{"compound": "(0001)-oriented α-quartz (SiO2) with 9.7 × 10¹⁴ geminal surface hydroxyls per cm²", "system": "etch step (*O)SiCl3 + HCl(g) + H2O(g) → *OH + H2O(g) + SiCl4(g) (HCl breaking the last Si-O back bond, with H2O as the proton's relay; once the site has reacted with 1 HCl), 1.44 nm² slab model", "method": "HSE06-D3(BJ)//r²SCAN+rVV10", "theoretical band gap of the thin slab before the reaction step, including surface states [eV]": 7.48, "vacuum-referenced highest occupied eigenvalue of the slab prior to the step [eV]": -8.95, "energy of the lowest unoccupied state of the initial slab, referenced to vacuum [eV]": -1.47, "theoretical electronic gap of the thin product slab (surface states included, no gas-phase products present) [eV]": 7.43, "E_HOMO − E_vac of the slab (after the step, any gaseous product desorbed) [eV]": -9.07, "slab LUMO energy vs. vacuum after reaction, with any gas-phase product removed [eV]": -1.64}